Relaxed structures from a DFT study of the etch step Cl2(g) → Cl (on 1 O) + Cl (on 2 Ga), with the surface's O-Ga formed (Cl2 breaking its Cl-Cl bond) on bare β-Ga2O3(010)

They can include metastable forms, forms that only their symmetry keeps from distorting, and reference structures, such as a clean host or a free molecule. Many lattices were held, and may come from another functional. Learned potentials proposed many of the starting structures, and made any amorphous part.

A slab (2 Cl, 48 Ga and 72 O atoms), relaxed in r2SCAN+rVV10 with the first 40 atoms held:
122
Lattice="11.595 0 0 -2.9132 11.8541 0 0 0 22.5" pbc="T T F"
O 1.456 0.069 6.014
O 7.253 0.069 6.014
O 1.499 3.641 6.036
O 7.296 3.641 6.036
O 4.134 3.983 6
O 9.931 3.983 6
O -1.263 7.878 6
O 4.535 7.878 6
O 1.372 8.219 6.035
O 7.17 8.219 6.035
O 1.416 11.791 6.014
O 7.213 11.791 6.014
Ga 1.415 1.8 6.404
Ga 7.213 1.8 6.404
Ga -0.049 4.481 6.366
Ga 5.748 4.481 6.366
Ga 2.92 7.38 6.366
Ga 8.718 7.38 6.366
Ga 1.456 10.06 6.404
Ga 7.253 10.06 6.404
Ga 4.34 0.983 7.488
Ga 10.137 0.983 7.488
Ga 3.006 4.064 7.471
Ga 8.803 4.064 7.471
Ga -0.135 7.796 7.471
Ga 5.663 7.796 7.471
Ga -1.469 10.877 7.488
Ga 4.329 10.877 7.488
O 0.099 5.854 7.574
O 5.896 5.854 7.574
O 2.772 6.006 7.574
O 8.57 6.006 7.574
O 0.068 2.008 7.723
O 5.866 2.008 7.723
O 2.818 2.07 7.684
O 8.616 2.07 7.684
O 0.053 9.79 7.684
O 5.85 9.79 7.684
O 2.803 9.852 7.723
O 8.6 9.852 7.723
O 4.298 0.015 9.114
O 7.295 0.001 9.093
O 10.089 0.005 9.097
O 1.561 3.878 9.131
O 7.361 3.887 9.128
O 4.182 4.072 9.061
O 9.981 4.062 9.068
O -1.317 7.796 9.064
O 4.482 7.805 9.071
O 1.301 7.985 9.131
O 7.1 7.987 9.134
O -1.415 11.847 9.097
Ga 7.129 1.913 9.244
Ga 0.004 4.918 9.202
Ga 5.8 4.929 9.207
Ga 2.862 6.949 9.198
Ga 8.656 6.942 9.199
Ga 1.545 9.962 9.245
Ga 7.34 9.954 9.247
Ga 1.33 1.904 9.255
Ga 10.125 1.009 10.62
Ga 2.996 4.029 10.563
Ga 8.797 4.024 10.571
Ga -0.136 7.822 10.56
Ga 5.657 7.849 10.575
Ga -1.45 10.848 10.618
Ga 4.34 10.862 10.614
Ga 4.328 1.027 10.65
O 5.953 1.871 10.737
O 2.763 2.047 10.68
O 8.565 2.047 10.682
O 0.042 5.92 10.728
O 2.831 5.944 10.714
O 5.835 5.946 10.725
O 8.642 5.938 10.718
O 0.111 9.796 10.69
O 5.899 9.815 10.698
O 8.526 9.989 10.749
O 0.156 1.849 10.761
O 2.738 9.968 10.751
O 4.265 3.954 12.043
O 1.535 3.853 12.13
O 7.34 3.887 12.1
O 10.071 3.908 12.097
O -1.387 7.938 12.088
O 4.39 7.973 12.137
O 7.154 8.002 12.131
O 4.252 0.046 12.242
O 10.012 0.075 12.247
O 1.378 7.988 12.154
O -1.343 11.759 12.249
Ga 7.097 1.894 12.336
Ga 0.011 4.927 12.333
Ga 5.796 4.938 12.324
Ga 2.893 6.872 12.34
Ga 8.68 6.909 12.323
Ga 1.507 9.974 12.296
Ga 7.357 9.994 12.34
O 4.41 11.776 12.256
Ga 1.366 1.856 12.356
Ga 10.183 1.473 13.443
Ga 2.97 4.079 13.412
Ga 8.72 4.139 13.417
Ga -0.048 7.699 13.414
Ga 5.771 7.709 13.43
Ga 4.304 10.366 13.42
Ga -1.512 10.392 13.464
Ga 4.404 1.267 13.634
O 5.942 2.098 13.748
O 2.863 2.239 13.747
O 0.213 1.937 13.822
O 8.621 2.297 13.789
O 2.891 5.821 13.816
O 8.682 5.876 13.813
O 0.006 5.971 13.818
O 5.812 5.976 13.814
O 0.039 9.541 13.786
O 5.839 9.549 13.83
O 8.464 9.892 13.831
O 2.637 9.971 13.853
Cl 1.781 11.442 15.403
Cl 3.956 0.929 16.838

A slab (2 Cl, 48 Ga and 72 O atoms), relaxed in r2SCAN+rVV10 with the first 40 atoms held:
122
Lattice="11.595 0 0 -2.9132 11.8541 0 0 0 22.5" pbc="T T F"
O 1.456 0.069 6.014
O 7.253 0.069 6.014
O 1.499 3.641 6.036
O 7.296 3.641 6.036
O 4.134 3.983 6
O 9.931 3.983 6
O -1.263 7.878 6
O 4.535 7.878 6
O 1.372 8.219 6.035
O 7.17 8.219 6.035
O 1.416 11.791 6.014
O 7.213 11.791 6.014
Ga 1.415 1.8 6.404
Ga 7.213 1.8 6.404
Ga -0.049 4.481 6.366
Ga 5.748 4.481 6.366
Ga 2.92 7.38 6.366
Ga 8.718 7.38 6.366
Ga 1.456 10.06 6.404
Ga 7.253 10.06 6.404
Ga 4.34 0.983 7.488
Ga 10.137 0.983 7.488
Ga 3.006 4.064 7.471
Ga 8.803 4.064 7.471
Ga -0.135 7.796 7.471
Ga 5.663 7.796 7.471
Ga -1.469 10.877 7.488
Ga 4.329 10.877 7.488
O 0.099 5.854 7.574
O 5.896 5.854 7.574
O 2.772 6.006 7.574
O 8.57 6.006 7.574
O 0.068 2.008 7.723
O 5.866 2.008 7.723
O 2.818 2.07 7.684
O 8.616 2.07 7.684
O 0.053 9.79 7.684
O 5.85 9.79 7.684
O 2.803 9.852 7.723
O 8.6 9.852 7.723
O 7.302 0.007 9.072
O 1.564 3.882 9.126
O 7.343 3.879 9.139
O 4.179 4.088 9.059
O 9.974 4.051 9.065
O -1.316 7.805 9.061
O 4.492 7.808 9.081
O 1.301 7.993 9.122
O 7.112 7.986 9.131
O -1.421 11.843 9.094
O 7.18 11.852 9.096
O 4.297 0.031 9.151
Ga -0.003 4.906 9.198
Ga 5.794 4.943 9.215
Ga 8.667 6.937 9.195
Ga 2.865 6.961 9.193
Ga 1.533 9.977 9.233
Ga 7.34 9.955 9.248
Ga 1.341 1.9 9.257
Ga 7.112 1.912 9.252
Ga -0.127 7.815 10.549
Ga 10.132 0.994 10.626
Ga 2.985 4.042 10.556
Ga 8.791 3.99 10.571
Ga 5.697 7.855 10.568
Ga -1.463 10.855 10.619
Ga 4.325 10.878 10.581
O 2.763 2.045 10.677
O 8.566 2.013 10.679
O 0.04 5.918 10.713
O 8.645 5.913 10.696
O 2.86 5.982 10.723
O 5.83 5.961 10.743
O 0.101 9.807 10.686
O 5.881 9.803 10.691
Ga 4.311 1 10.753
O 0.156 1.845 10.757
O 5.967 1.791 10.761
O 2.725 9.966 10.751
O 8.526 9.978 10.752
O 4.25 3.977 12.007
O 1.522 3.888 12.095
O 7.347 3.852 12.071
O 10.064 3.907 12.095
O -1.375 7.921 12.074
O 1.37 7.99 12.12
O 7.197 7.975 12.112
O 10.009 0.031 12.246
O 4.414 8.077 12.228
O -1.337 11.781 12.236
Ga -0.005 4.935 12.327
Ga 5.807 4.882 12.313
Ga 2.904 6.907 12.346
Ga 8.719 6.861 12.301
Ga 1.446 9.987 12.254
O 4.373 11.642 12.288
O 4.267 0.041 12.383
Ga 7.066 1.82 12.374
Ga 1.369 1.886 12.356
Ga 7.431 9.967 12.38
Ga 4.415 10.019 13.16
Ga 2.965 4.104 13.383
Ga 8.702 4.097 13.407
Ga -0.044 7.706 13.401
Ga 10.167 1.418 13.455
Ga 5.898 7.636 13.472
Ga -1.455 10.471 13.503
O 5.878 2.168 13.696
O 2.828 2.282 13.666
O 0.188 1.925 13.81
O 8.599 2.248 13.764
O 2.899 5.846 13.805
O 8.661 5.842 13.798
O 5.803 5.911 13.809
O 0 5.981 13.813
O 0.079 9.556 13.751
O 2.743 9.627 13.798
Ga 4.367 1.267 13.899
O 5.961 9.464 13.883
O 8.549 9.884 13.857
Cl 2.31 10.866 15.052
Cl 4.093 0.938 16.159

A slab (2 Cl, 48 Ga and 72 O atoms), relaxed in r2SCAN+rVV10 with the first 40 atoms held:
122
Lattice="11.595 0 0 -2.9132 11.8541 0 0 0 22.5" pbc="T T F"
O 1.456 0.069 6.014
O 7.253 0.069 6.014
O 1.499 3.641 6.036
O 7.296 3.641 6.036
O 4.134 3.983 6
O 9.931 3.983 6
O -1.263 7.878 6
O 4.535 7.878 6
O 1.372 8.219 6.035
O 7.17 8.219 6.035
O 1.416 11.791 6.014
O 7.213 11.791 6.014
Ga 1.415 1.8 6.404
Ga 7.213 1.8 6.404
Ga -0.049 4.481 6.366
Ga 5.748 4.481 6.366
Ga 2.92 7.38 6.366
Ga 8.718 7.38 6.366
Ga 1.456 10.06 6.404
Ga 7.253 10.06 6.404
Ga 4.34 0.983 7.488
Ga 10.137 0.983 7.488
Ga 3.006 4.064 7.471
Ga 8.803 4.064 7.471
Ga -0.135 7.796 7.471
Ga 5.663 7.796 7.471
Ga -1.469 10.877 7.488
Ga 4.329 10.877 7.488
O 0.099 5.854 7.574
O 5.896 5.854 7.574
O 2.772 6.006 7.574
O 8.57 6.006 7.574
O 0.068 2.008 7.723
O 5.866 2.008 7.723
O 2.818 2.07 7.684
O 8.616 2.07 7.684
O 0.053 9.79 7.684
O 5.85 9.79 7.684
O 2.803 9.852 7.723
O 8.6 9.852 7.723
O 4.301 0.026 9.137
O 7.284 0.028 9.058
O 1.572 3.879 9.117
O 4.188 4.09 9.062
O 9.977 4.057 9.054
O -1.325 7.791 9.051
O 4.492 7.794 9.071
O 1.297 7.986 9.113
O 7.126 7.989 9.146
O -1.419 11.831 9.121
O 7.182 11.848 9.097
O 7.331 3.878 9.162
Ga 0.005 4.897 9.188
Ga 5.795 4.958 9.219
Ga 8.664 6.917 9.204
Ga 2.863 6.957 9.19
Ga 1.524 9.97 9.225
Ga 1.337 1.888 9.255
Ga 7.11 1.921 9.279
Ga 7.354 9.959 9.273
Ga 2.989 4.042 10.55
Ga -0.135 7.804 10.529
Ga 10.126 0.977 10.634
O 8.586 2.022 10.648
Ga 8.807 3.96 10.56
Ga 5.697 7.885 10.555
O 5.843 9.806 10.644
Ga 4.309 10.89 10.551
Ga 4.299 1.005 10.712
O 2.767 2.062 10.667
O 0.039 5.907 10.7
O 8.615 5.875 10.701
O 2.888 5.984 10.726
O 5.839 5.989 10.746
O 0.094 9.8 10.667
O 2.721 9.958 10.745
Ga -1.45 10.88 10.694
O 5.963 1.772 10.814
O 0.138 1.864 10.75
O 8.536 10.003 10.784
O 4.257 3.979 12.021
O -1.367 7.876 12.033
O 1.503 3.917 12.079
O 10.031 3.911 12.105
O 1.392 7.978 12.092
O 7.266 8.009 12.143
O 7.255 3.78 12.153
O 4.459 8.097 12.232
Ga 1.407 9.957 12.216
O 4.247 0.003 12.32
O 10.021 0.007 12.267
Ga 5.793 4.927 12.307
Ga -0.034 4.952 12.325
Ga 8.739 6.833 12.299
Ga 2.928 6.935 12.336
O 4.378 11.646 12.269
O -1.338 11.847 12.281
Ga 1.303 1.928 12.356
Ga 6.945 1.78 12.503
Ga 7.635 9.975 12.5
Ga 4.535 10.003 13.067
Ga 8.661 4.074 13.408
Ga 2.944 4.165 13.363
Ga -0.055 7.732 13.376
Ga 10.117 1.408 13.458
Ga 5.969 7.656 13.482
O 2.779 2.365 13.665
O 0.14 9.553 13.677
Ga 4.161 1.171 13.799
O 0.111 2.01 13.801
O 8.534 2.219 13.781
O 8.631 5.819 13.799
O 2.904 5.894 13.807
O 5.789 5.938 13.815
O -0.014 6.005 13.803
O 2.839 9.627 13.769
Ga -1.274 10.761 13.809
O 5.778 1.879 13.914
O 6.046 9.483 13.896
O 8.749 9.96 13.94
Cl 2.754 10.474 15.237
Cl 2.722 0.108 15.42

A slab (2 Cl, 48 Ga and 72 O atoms), relaxed in r2SCAN+rVV10 with the first 40 atoms held:
122
Lattice="11.595 0 0 -2.9132 11.8541 0 0 0 22.5" pbc="T T F"
O 1.456 0.069 6.014
O 7.253 0.069 6.014
O 1.499 3.641 6.036
O 7.296 3.641 6.036
O 4.134 3.983 6
O 9.931 3.983 6
O -1.263 7.878 6
O 4.535 7.878 6
O 1.372 8.219 6.035
O 7.17 8.219 6.035
O 1.416 11.791 6.014
O 7.213 11.791 6.014
Ga 1.415 1.8 6.404
Ga 7.213 1.8 6.404
Ga -0.049 4.481 6.366
Ga 5.748 4.481 6.366
Ga 2.92 7.38 6.366
Ga 8.718 7.38 6.366
Ga 1.456 10.06 6.404
Ga 7.253 10.06 6.404
Ga 4.34 0.983 7.488
Ga 10.137 0.983 7.488
Ga 3.006 4.064 7.471
Ga 8.803 4.064 7.471
Ga -0.135 7.796 7.471
Ga 5.663 7.796 7.471
Ga -1.469 10.877 7.488
Ga 4.329 10.877 7.488
O 0.099 5.854 7.574
O 5.896 5.854 7.574
O 2.772 6.006 7.574
O 8.57 6.006 7.574
O 0.068 2.008 7.723
O 5.866 2.008 7.723
O 2.818 2.07 7.684
O 8.616 2.07 7.684
O 0.053 9.79 7.684
O 5.85 9.79 7.684
O 2.803 9.852 7.723
O 8.6 9.852 7.723
O 1.495 0.003 9.096
O 4.29 0.007 9.094
O 10.086 0.014 9.098
O 1.57 3.875 9.135
O 7.367 3.876 9.132
O 4.188 4.056 9.071
O 9.987 4.065 9.064
O -1.312 7.797 9.068
O 4.486 7.788 9.061
O 1.308 7.974 9.128
O 7.107 7.983 9.131
O 4.372 11.846 9.113
Ga 1.328 1.908 9.247
Ga 7.12 1.9 9.246
Ga 0.013 4.92 9.199
Ga 5.807 4.914 9.199
Ga 2.868 6.932 9.207
Ga 8.664 6.943 9.202
Ga 1.539 9.949 9.244
Ga 7.337 9.957 9.254
Ga 4.331 0.998 10.617
Ga 10.121 1.016 10.618
Ga 3.015 4.014 10.576
Ga 8.807 4.04 10.56
Ga -0.129 7.838 10.57
Ga 5.67 7.834 10.562
Ga 4.342 10.835 10.649
Ga -1.454 10.851 10.618
O 0.145 1.874 10.749
O 2.773 2.046 10.7
O 8.559 2.066 10.691
O 0.032 5.925 10.718
O 2.837 5.916 10.725
O 5.842 5.919 10.715
O 8.63 5.942 10.728
O 0.105 9.813 10.68
O 5.906 9.814 10.679
O 2.718 9.99 10.737
O 5.933 1.893 10.754
O 8.515 10.011 10.759
O 4.407 7.907 12.045
O 1.523 3.86 12.132
O 4.286 3.891 12.135
O 10.063 3.923 12.087
O -1.399 7.953 12.098
O 1.334 7.975 12.101
O 7.138 8.01 12.131
O 10.019 0.102 12.249
O 7.298 3.875 12.154
O -1.337 11.786 12.245
O 4.422 11.817 12.24
O 4.264 0.082 12.259
Ga 1.321 1.868 12.337
Ga 7.168 1.89 12.297
Ga -0.003 4.952 12.323
Ga 5.782 4.991 12.34
Ga 2.876 6.921 12.325
Ga 8.661 6.935 12.334
Ga 1.579 9.964 12.339
Ga 7.312 10.005 12.355
Ga 4.375 1.489 13.426
Ga 2.909 4.15 13.431
Ga 8.726 4.163 13.414
Ga -0.048 7.722 13.418
Ga 5.703 7.784 13.412
Ga -1.506 10.392 13.444
Ga 10.191 1.471 13.462
Ga 4.273 10.596 13.631
O 5.813 9.624 13.747
O 0.215 1.969 13.83
O 2.841 2.311 13.83
O 8.639 2.322 13.785
O 2.866 5.884 13.815
O 8.672 5.892 13.818
O -0.003 5.985 13.812
O 5.787 6.042 13.817
O 0.054 9.565 13.79
O 2.734 9.768 13.751
O 8.464 9.927 13.822
O 6.041 1.889 13.856
Cl 6.914 0.418 15.405
Cl 4.754 10.932 16.829

A slab (2 Cl, 48 Ga and 72 O atoms), relaxed in r2SCAN+rVV10 with the first 40 atoms held:
122
Lattice="11.595 0 0 -2.9132 11.8541 0 0 0 22.5" pbc="T T F"
O 1.456 0.069 6.014
O 7.253 0.069 6.014
O 1.499 3.641 6.036
O 7.296 3.641 6.036
O 4.134 3.983 6
O 9.931 3.983 6
O -1.263 7.878 6
O 4.535 7.878 6
O 1.372 8.219 6.035
O 7.17 8.219 6.035
O 1.416 11.791 6.014
O 7.213 11.791 6.014
Ga 1.415 1.8 6.404
Ga 7.213 1.8 6.404
Ga -0.049 4.481 6.366
Ga 5.748 4.481 6.366
Ga 2.92 7.38 6.366
Ga 8.718 7.38 6.366
Ga 1.456 10.06 6.404
Ga 7.253 10.06 6.404
Ga 4.34 0.983 7.488
Ga 10.137 0.983 7.488
Ga 3.006 4.064 7.471
Ga 8.803 4.064 7.471
Ga -0.135 7.796 7.471
Ga 5.663 7.796 7.471
Ga -1.469 10.877 7.488
Ga 4.329 10.877 7.488
O 0.099 5.854 7.574
O 5.896 5.854 7.574
O 2.772 6.006 7.574
O 8.57 6.006 7.574
O 0.068 2.008 7.723
O 5.866 2.008 7.723
O 2.818 2.07 7.684
O 8.616 2.07 7.684
O 0.053 9.79 7.684
O 5.85 9.79 7.684
O 2.803 9.852 7.723
O 8.6 9.852 7.723
O 1.491 0.002 9.096
O 4.293 0.01 9.101
O 10.09 0.008 9.1
O 1.564 3.881 9.135
O 7.363 3.88 9.137
O 4.179 4.064 9.074
O 9.985 4.07 9.066
O -1.316 7.79 9.068
O 4.484 7.798 9.064
O 1.301 7.981 9.127
O 7.106 7.978 9.133
O 4.38 11.853 9.096
Ga 0.01 4.927 9.205
Ga 5.799 4.915 9.198
Ga 2.862 6.946 9.195
Ga 8.661 6.932 9.204
Ga 1.536 9.955 9.248
Ga 7.345 9.953 9.25
Ga 1.327 1.912 9.253
Ga 7.123 1.907 9.252
Ga 4.323 1.012 10.628
Ga 10.128 1.017 10.62
Ga 2.996 4.026 10.584
Ga 8.813 4.024 10.569
Ga -0.138 7.837 10.57
Ga 5.666 7.836 10.562
Ga 4.345 10.83 10.605
Ga -1.455 10.854 10.619
O 2.766 2.053 10.686
O 8.566 2.056 10.687
O 0.039 5.927 10.73
O 2.837 5.938 10.71
O 5.844 5.929 10.717
O 8.63 5.931 10.73
O 0.101 9.809 10.68
O 5.91 9.801 10.684
O 2.726 9.978 10.745
O 0.15 1.877 10.758
O 5.943 1.872 10.754
O 8.524 9.985 10.753
O 1.546 3.874 12.15
O 4.271 3.929 12.098
O 7.31 3.853 12.147
O 10.068 3.926 12.098
O -1.401 7.95 12.097
O 4.401 7.936 12.083
O 1.339 8 12.122
O 7.141 7.988 12.149
O 4.226 0.066 12.244
O 10.035 0.081 12.244
O -1.362 11.78 12.244
O 4.459 11.773 12.217
Ga 7.13 1.855 12.339
Ga 0.014 4.945 12.338
Ga 5.797 4.944 12.305
Ga 2.865 6.915 12.309
Ga 8.678 6.911 12.337
Ga 1.544 9.987 12.341
Ga 7.345 9.995 12.344
Ga 1.353 1.88 12.352
Ga 8.726 4.132 13.423
Ga -0.053 7.724 13.423
Ga 5.726 7.755 13.417
Ga 4.394 1.411 13.5
Ga 10.198 1.458 13.456
Ga 2.972 4.138 13.472
Ga -1.513 10.404 13.454
Ga 4.277 10.441 13.462
O 6.041 1.825 13.842
O 0.216 1.963 13.829
O 2.84 2.269 13.758
O 8.64 2.291 13.793
O 2.822 5.894 13.793
O 8.613 5.866 13.818
O -0.052 5.99 13.82
O 5.751 5.999 13.807
O 0.04 9.566 13.797
O 5.826 9.585 13.799
O 2.671 9.9 13.822
O 8.464 9.903 13.829
Cl 4.962 4.394 15.425
Cl 4.465 2.837 16.657

A slab (2 Cl, 48 Ga and 72 O atoms), relaxed in r2SCAN+rVV10 with the first 40 atoms held:
122
Lattice="11.595 0 0 -2.9132 11.8541 0 0 0 22.5" pbc="T T F"
O 1.456 0.069 6.014
O 7.253 0.069 6.014
O 1.499 3.641 6.036
O 7.296 3.641 6.036
O 4.134 3.983 6
O 9.931 3.983 6
O -1.263 7.878 6
O 4.535 7.878 6
O 1.372 8.219 6.035
O 7.17 8.219 6.035
O 1.416 11.791 6.014
O 7.213 11.791 6.014
Ga 1.415 1.8 6.404
Ga 7.213 1.8 6.404
Ga -0.049 4.481 6.366
Ga 5.748 4.481 6.366
Ga 2.92 7.38 6.366
Ga 8.718 7.38 6.366
Ga 1.456 10.06 6.404
Ga 7.253 10.06 6.404
Ga 4.34 0.983 7.488
Ga 10.137 0.983 7.488
Ga 3.006 4.064 7.471
Ga 8.803 4.064 7.471
Ga -0.135 7.796 7.471
Ga 5.663 7.796 7.471
Ga -1.469 10.877 7.488
Ga 4.329 10.877 7.488
O 0.099 5.854 7.574
O 5.896 5.854 7.574
O 2.772 6.006 7.574
O 8.57 6.006 7.574
O 0.068 2.008 7.723
O 5.866 2.008 7.723
O 2.818 2.07 7.684
O 8.616 2.07 7.684
O 0.053 9.79 7.684
O 5.85 9.79 7.684
O 2.803 9.852 7.723
O 8.6 9.852 7.723
O 4.293 0.013 9.108
O 10.088 0.006 9.095
O 1.564 3.876 9.133
O 7.363 3.878 9.129
O 4.184 4.063 9.063
O 9.981 4.058 9.068
O -1.311 7.799 9.069
O 4.486 7.797 9.065
O 1.304 7.981 9.126
O 7.106 7.985 9.134
O -1.418 11.852 9.097
O 4.381 11.851 9.102
Ga 7.123 1.906 9.242
Ga 0.004 4.917 9.201
Ga 5.803 4.92 9.2
Ga 2.864 6.944 9.201
Ga 8.664 6.944 9.202
Ga 1.541 9.956 9.246
Ga 1.331 1.905 9.252
Ga 7.34 9.954 9.251
Ga 4.326 1.009 10.642
Ga 10.124 1.004 10.618
Ga 3.001 4.027 10.564
Ga 8.798 4.029 10.568
Ga -0.127 7.827 10.57
Ga 5.667 7.836 10.566
Ga -1.448 10.851 10.62
Ga 4.341 10.854 10.63
O 5.946 1.867 10.746
O 2.767 2.046 10.691
O 8.561 2.044 10.689
O 0.026 5.916 10.724
O 2.83 5.936 10.718
O 5.846 5.928 10.717
O 8.644 5.938 10.722
O 0.111 9.809 10.689
O 5.902 9.814 10.693
O 2.729 9.982 10.742
O 0.148 1.859 10.755
O 8.524 10.002 10.754
O 1.516 3.859 12.131
O 4.257 3.937 12.073
O 7.331 3.88 12.103
O 10.061 3.903 12.1
O -1.391 7.948 12.101
O 4.418 7.927 12.088
O 1.339 7.968 12.105
O 7.16 7.997 12.131
O 10.007 0.077 12.245
O -1.335 11.78 12.248
O 4.271 0.06 12.271
Ga 7.146 1.883 12.305
Ga -0.009 4.94 12.332
Ga 5.788 4.945 12.322
Ga 2.884 6.911 12.33
Ga 8.683 6.91 12.331
Ga 1.545 9.958 12.329
O 4.403 11.783 12.275
Ga 1.327 1.87 12.351
Ga 7.347 9.988 12.35
Ga 2.93 4.132 13.413
Ga 8.711 4.137 13.418
Ga -0.043 7.713 13.422
Ga 5.758 7.714 13.419
Ga 4.356 1.383 13.536
Ga 10.172 1.457 13.453
Ga -1.5 10.395 13.454
Ga 4.282 10.373 13.46
O 5.951 2.14 13.732
O 0.195 1.947 13.829
O 2.825 2.292 13.792
O 8.608 2.287 13.79
O 2.876 5.868 13.814
O 8.677 5.87 13.818
O -0.004 5.979 13.818
O 5.808 5.978 13.813
O 0.055 9.558 13.793
O 5.849 9.558 13.797
O 2.696 9.748 13.77
O 8.472 9.919 13.831
Cl 5.62 0.605 15.518
Cl 2.087 11.071 16.929
